r²SCAN+rVV10 on rescaled r²SCAN geometries run on cubic ZrN in Fm-3m, P at an interstitial site (P_i), P on the N site with the host atom pushed off it, p(P2) = 1 bar, assuming no compound formation (remark: not checked against measurements) finished: log10 of the equilibrium concentration of dissolved P in atoms per host atom at 100 °C = -67.5, log10 of the equilibrium concentration of dissolved P in atoms per host atom at 400 °C = -39.4, log10 of the equilibrium concentration of dissolved P in atoms per host atom at 800 °C = -26.4
RPBE//rev-vdW-DF2 run on Si2H6 adsorbed on a Ru(10-15) slab already carrying 2.4 Me-amd per nm², 1.69 nm² cell, Me-amd: N,N'-dimethylacetamidinate (remark: the same calculation in rev-vdW-DF2 missed its lab check on clean surfaces; an adsorbate has partly split; an adsorbed state may be short-lived; it may split as it lands) finished: adsorption energy E_ads (negative = bound) = -1.53 eV
RPBE//rev-vdW-DF2 run on Al(CH3)3I* → Al(CH3)3* + I* over the clean Al-terminated D023-ZrAl3(110) surface (remark: an adsorbate has partly split; only an estimate, as no saddle converged) finished: energy barrier for the surface reaction from the adsorbed initial state = 0.11 eV
r²SCAN run on Y at the Σ13 (320)[001] symmetric tilt grain boundary in fcc Cu, substituting on the most open Cu site, one solute atom per 0.69 nm² (remark: this method missed its lab check) finished: segregation energy from substitutional solution in bulk copper (negative when the solute is bound) = -1.82 eV